OFR2 run on Ti6O in C2/m, B at the O position (B(O)), site fraction 1/4 finished: density of states N(E) averaged over approximately EF ± 0.4 eV = 0.895 states/eV per atom
HISS run on SnSi5 in Cmc21, In substituting for Si (site 2 of 5), 1 in 30 finished: density of states N(E) averaged over approximately EF ± 0.4 eV = 0.071 states/eV per atom
HISS run on La6Ge3I5 in P-1, Cl at the I position (Cl(I)) (site 2 of 3), site fraction 1/10 finished: density of states N(E) averaged over approximately EF ± 0.4 eV = 0.203 states/eV per atom
HSE06 run on TiMn12 in C2/m finished: density of states N(E) averaged over approximately EF ± 0.4 eV = 0.772 states/eV per atom
HISS run on PdAu4In2 in Cmmm finished: density of states N(E) averaged over approximately EF ± 0.4 eV = 0.293 states/eV per atom
PBEsol run on TiIr2RhAl4 in R-3m, In at the Al position (In(Al)) (8-fold site), site fraction 1/16 (remark: not the ground state) finished: density of states N(E) averaged over approximately EF ± 0.4 eV = 0.618 states/eV per atom, DOS spin polarization near EF = 25.66 %, net μ_spin per cell = 5.397 μB, largest on-site spin moment = 0.908 μB
MS-B86bl run on TiCr2 in Fd-3m finished: density of states N(E) averaged over approximately EF ± 0.4 eV = 0.641 states/eV per atom
HSE06 run on BaZn3Ga4 in P4/mmm, Ge substituting for Ga, 1 in 16 finished: density of states N(E) averaged over approximately EF ± 0.4 eV = 0.302 states/eV per atom
WC run on Mn2Pd3Au6 in C2/m finished: density of states N(E) averaged over approximately EF ± 0.4 eV = 0.377 states/eV per atom, DOS spin polarization near EF = -24.23 %, largest on-site spin moment = 4.104 μB
PBEsol run on Ti3CuAl2 in P2/m, neutral Al vacancy (site 2 of 3), 24-atom cell finished: density of states N(E) averaged over approximately EF ± 0.4 eV = 1.063 states/eV per atom
r2SCAN+D3(BJ) run on WVS3Te in P3m1, P substituting for S (site 5 of 6), 1 in 18 finished: density of states N(E) averaged over approximately EF ± 0.4 eV = 0.253 states/eV per atom, DOS spin polarization near EF = -14.67 %, net μ_spin per cell = 2.862 μB, largest on-site spin moment = 0.919 μB
PBEsol run on CaCu2O3 in Pmmn (remark: doubtful: the average over energy may be far from the value at the Fermi level itself, and can even change the other way) finished: density of states N(E) averaged over approximately EF ± 0.4 eV = 0.279 states/eV per atom